| Formula | Symmetry | Case | Theory | Remark | Result |
|---|---|---|---|---|---|
| Pb2Mg2S3Se | R-3m, no. 166 | - | LDA | doubtful: the cell isn't fully relaxed | formation energy -1.0 eV/atom |
| Ir2Pd3 | C2/m, no. 12 | - | OFR2 | - | average DOS within approximately ±0.4 eV of the Fermi level 1.270 states/eV per atom |
| Ni3Sn2Pb | R32, no. 155 | - | r²SCAN | - | V/N 18 Å³ per atom |
| LiPd2Cu9 | P-3m1, no. 164 | - | OFR2 | - | average DOS within approximately ±0.4 eV of the Fermi level 0.317 states/eV per atom |
| In2GaAlSb4 | Pm | - | PET-MAD-S 1.6 (machine-learned potential) | - | formation energy -0.2 eV/atom |
| CrW2 | C2/m, no. 12 | - | r²SCAN | - | mean bond length between the Cr site and its 8 nearest neighbours 2.649 Å |
| Ba4AsP | P4/mmm | - | GGA-PBEsol | - | B0 31 GPa |
| AlRhF6 | R-3, no. 148 | - | r2SCAN+D3(BJ)-ATM | - | formation energy -2.8 eV/atom |
| BaPbLu4O8 | Amm2, no. 38 | -1.5% biaxial strain parallel to (001) | GGA-PBEsol | - | static dielectric constant ε0 28 |
| Ta2GaB | P63/mmc | - | GGA-PBEsol | - | electrical resistivity at 300 K 14 μΩ cm |
| TiNbCN | P4/mmm, no. 123 | - | BEEF-vdW | - | V/N 11 Å³ per atom |
| Sr4Te3 | R-3m, no. 166 | - | GGA-PBEsol | without LO-TO splitting | highest Γ-point phonon frequency 149 1/cm |